Calculated properties

Q: What does r2SCAN meta-GGA give for MnFe2 intermetallic (Cmcm, no. 63) (-2.4% isotropic strain within the (100) plane)?
A: The d_max from Mn to its first coordination shell is 2.491 Å and the εzz (z normal to the (100) plane) is 1.876 %.